Simulation summary

AlNbO4 [P-4m2] was studied in MACE-MPA-0 (machine-learned potential) (remark: doubtful: the cell is unstable against strain in DFT), where its C11 equals 332.0 GPa, its C12 equals 256.9 GPa, its C13 equals 78.19 GPa, its C33 equals 265.1 GPa and its C44 equals -424.8 GPa.
Zr3Si3P8 [P-6, no. 174] was studied in PET-OMAD-S (machine-learned potential), where its C11 equals 112.6 GPa, its C12 equals 117.0 GPa, its C13 equals 38.37 GPa, its C33 equals 41.31 GPa and its C44 equals -1.07 GPa.